Calculated properties

crystal  system  theory  remark  result
free-standing (101) slab of monoclinic (P21/c) HfO2 with 8 cation layers  before adsorption  one-shot HSE06 on r2SCAN+rVV10 orbitals and geometries  not checked against measurements; the k-mesh can miss a band edge  IP (average of both sides) 7.14 eV; average electron affinity (EA) of the top and bottom surfaces 1.53 eV; computed energy gap (counting any surface states) 5.6 eV
isolated slab with 6 metal-atom layers built from bulk P42/nmc ZrO2 in the (110) orientation  Miller indices refer to a 3.6 × 3.6 × 5.2 Å cell, 1 O per 26 Å² cell on each surface replaced by 2 F each  one-shot HSE06 on r2SCAN+rVV10 orbitals and geometries  this method missed its lab check; it may have no barrier to the lower form; only metastable; the k-mesh can miss a band edge  IE from the bulk valence band edge (higher-E_vac face) 9.25 eV; IP (bulk VBM, lower-vacuum-level side) 9.20 eV
isolated slab with 6 metal-atom layers built from bulk P42/nmc Hf0.5Zr0.5O2 in the (110) orientation  indexed on a 3.6 × 3.6 × 5.2 Å cell, Hf and Zr in alternate planes, at +3% biaxial strain, bare, held to its symmetry  one-shot HSE06 on r2SCAN+rVV10 orbitals and geometries  this method missed its lab check; keeps its phase only while its symmetry is held; the k-mesh can miss a band edge  IP (bulk VBM, average of both sides) 8.58 eV